Compound  Symmetry  System  Method  Remark  Formation energy E_f [eV]
La4Ge3  I-43d  neutral Ge interstitial, 28-atom cell, La-rich  SevenNet-0 (machine-learned potential)  -  2.2
tetragonal Co₅NbNiTa  P4/mmm, No. 123  neutral Ni-site vacancy (VNi), 32-atom supercell, referenced to the pure elements  PBEsol  -  2.3
cubic Nb₃W₅  Im3̄m, No. 229  neutral interstitial C (Cᵢ), 32-atom supercell, W-rich conditions  PET-MAD-S 1.6 (machine-learned potential)  -  0.2
orthorhombic Ca₂MnN₄W  Pmn2₁, No. 31  neutral Mn-on-Ca antisite defect (MnCa), 32-atom supercell, referenced to the pure elements  r2SCAN  -  2.0
hexagonal Rh₃Zn  P6₃/mmc, No. 194  neutral Zn-site vacancy (VZn), 24-atom supercell, Rh-rich conditions  MACE-MPA-0 (machine-learned potential)  -  1.8
rhombohedral AlCr₃Nb₂  R3̄m, No. 166  neutral Nb-site vacancy (VNb), 24-atom supercell, referenced to the pure elements  r2SCAN  -  5.0
tetragonal NiRuScSi₂  I4̄m2, No. 119  neutral Ni-site vacancy (VNi), 25-atom supercell, referenced to the pure elements  LDA  doubtful: it includes the strain energy of another functional's geometry  2.5
monoclinic GaIn₆N₈Sc  C2/m, No. 12  neutral N-site vacancy (VN) (site 3 of 4), 32-atom supercell, referenced to the pure elements  HSE06  doubtful: it includes the strain energy of another functional's geometry  2.4
trigonal Al₂As₅In₄P  P3m1, No. 156  neutral As-site vacancy (VAs) (site 2 of 5), 36-atom supercell, referenced to the pure elements  r2SCAN  -  4.0
monoclinic Pt₄S₄Se₃Te  Pm, No. 6  neutral Pt-site vacancy (VPt) (site 3 of 4), 24-atom supercell, referenced to the pure elements  rVV10  -  2.3
tetragonal K₂N₄TiW  I4̄, No. 82  neutral N-site vacancy (VN), 40-atom supercell, referenced to the pure elements  HSE06  doubtful: it includes the strain energy of another functional's geometry  3.0
SrCuAs  I41md  neutral Cu vacancy, 54-atom cell, from the pure elements  r²SCAN+D3(BJ)-ATM  -  0.3
cubic OSc₃Zr  Pm3̄m, No. 221  neutral Zr-site vacancy (VZr), 40-atom supercell, referenced to the pure elements  PBEsol  -  0.9
orthorhombic ordered Ge₀.₅Si₀.₅O₂  P222₁, No. 17  neutral O-site vacancy (VO) (next to 2 Si), 24-atom supercell, referenced to the pure elements  MACE-MPA-0 (machine-learned potential)  -  5.8
Pd12AuIn3  P4/mmm  neutral Pd vacancy (site 3 of 5), 32-atom cell, from the pure elements  BEEF-vdW  doubtful: it includes the strain energy of another functional's geometry  0.8
monoclinic CaIn₆Pd₆  C2/m, No. 12  neutral Pd-on-In antisite defect (PdIn) (14-fold site), 26-atom supercell, referenced to the pure elements  r2SCAN  -  0.6